Simulation summary

PtLaGe3 (I4mm) by r2SCAN+SOC → calculated E_gap 0.0 eV